Calculated properties

At the scalar-relativistic r²SCAN level, the isolated neutral C–Br diatomic system (lowest-energy state found, classical scattering from the repulsive branch, C incident on Br at rest, as a function of laboratory energy) (remark: not checked against measurements) shows a nuclear stopping cross section (at 115 eV) of 64.4 eV Å², a nuclear stopping cross section (at 345 eV) of 107 eV Å², a nuclear stopping cross section (at 1150 eV) of 160 eV Å² and a nuclear stopping cross section (at 3451 eV) of 203 eV Å².
At the scalar-relativistic r²SCAN level, an isolated pair of neutral Na and Lu atoms (lowest electronic state found, classical scattering by the repulsive part of the potential, Na striking Lu at rest, by laboratory energy) (remark: not checked against measurements) shows a nuclear stopping cross section (at 113 eV) of 82.6 eV Å², a nuclear stopping cross section (at 339 eV) of 143 eV Å², a nuclear stopping cross section (at 1131 eV) of 246 eV Å² and a nuclear stopping cross section (at 3394 eV) of 370 eV Å².
At the scalar-relativistic r²SCAN level, the isolated neutral Cu–Lu diatomic system (lowest-energy state found, classical scattering from the repulsive branch, Cu incident on Lu at rest, as a function of laboratory energy) (remark: not checked against measurements) shows a nuclear stopping cross section (at 136 eV) of 217 eV Å², a nuclear stopping cross section (at 409 eV) of 424 eV Å², a nuclear stopping cross section (at 1363 eV) of 827 eV Å² and a nuclear stopping cross section (at 4090 eV) of 1400 eV Å².
According to scalar-relativistic r²SCAN, the isolated neutral Si–Sn diatomic system (lowest-energy state found, classical scattering from the repulsive branch, Sn incident on Si at rest, as a function of laboratory energy) (remark: not checked against measurements) has a nuclear stopping cross section (at 523 eV) of 624 eV Å², a nuclear stopping cross section (at 1568 eV) of 1140 eV Å² and a nuclear stopping cross section (at 5227 eV) of 1980 eV Å².
At the scalar-relativistic r²SCAN level, an isolated pair of neutral La and Hf atoms (lowest electronic state found, classical scattering by the repulsive part of the potential, La striking Hf at rest, by laboratory energy) (remark: not checked against measurements) shows a nuclear stopping cross section (at 178 eV) of 490 eV Å², a nuclear stopping cross section (at 533 eV) of 962 eV Å², a nuclear stopping cross section (at 1778 eV) of 1860 eV Å² and a nuclear stopping cross section (at 5335 eV) of 3150 eV Å².
At the scalar-relativistic r²SCAN level, an isolated pair of neutral K and Cu atoms (lowest electronic state found, classical scattering by the repulsive part of the potential, Cu striking K at rest, by laboratory energy) (remark: not checked against measurements) shows a nuclear stopping cross section (at 263 eV) of 394 eV Å², a nuclear stopping cross section (at 788 eV) of 698 eV Å², a nuclear stopping cross section (at 2625 eV) of 1240 eV Å² and a nuclear stopping cross section (at 7876 eV) of 1830 eV Å².
At the scalar-relativistic r²SCAN level, the isolated neutral P–Nb diatomic system (lowest-energy state found, classical scattering from the repulsive branch, Nb incident on P at rest, as a function of laboratory energy) (remark: not checked against measurements) shows a nuclear stopping cross section (at 400 eV) of 576 eV Å², a nuclear stopping cross section (at 1200 eV) of 1050 eV Å², a nuclear stopping cross section (at 4000 eV) of 1690 eV Å² and a nuclear stopping cross section (at 11999 eV) of 2440 eV Å².
According to scalar-relativistic r²SCAN, an isolated pair of neutral Co and Y atoms (lowest electronic state found, classical scattering by the repulsive part of the potential, Co striking Y at rest, by laboratory energy) (remark: not checked against measurements) has a nuclear stopping cross section (at 166 eV) of 284 eV Å², a nuclear stopping cross section (at 499 eV) of 557 eV Å², a nuclear stopping cross section (at 1663 eV) of 1070 eV Å² and a nuclear stopping cross section (at 4989 eV) of 1680 eV Å².